Simulation summary

S-doped Σ3 (111)[1-10] symmetric tilt grain boundary of fcc Cu, one impurity atom per 0.66 nm²; RPBE (remark: the same calculation in r2SCAN missed its lab check); segregation energy at the most stable site, relative to a substitutional site in bulk Cu (negative = favorable segregation): -0.01 eV
Al segregant at the N-terminated Cu(111)/WC-type TaN(0001) coincidence interface, Cu-site substitutional solute 0.8 Å off the interface plane, 1 solute per 0.66 nm², 4:3 surface-cell ratio, 30° in-plane rotation, TaN under -0.6% and -0.6% strain; DFT-r2SCAN (remark: not checked against measurements; an idealized interface, with no sites tried inside the TaN); impurity segregation energy with respect to the substitutional position in bulk Cu (negative = attractive): -0.68 eV
Ru at the coincidence interface of Cu(001) with TiN(001), substituting on the most compressed Cu site, one solute atom per 0.83 nm², matched at 13:9 surface cells, rotated by 33.7°, TiN strained by 1.5% and 1.5%; DFT-r2SCAN (remark: not checked against measurements; an idealized interface, with no sites tried inside the TiN); impurity segregation energy with respect to the substitutional position in bulk Cu (negative = attractive): 0.22 eV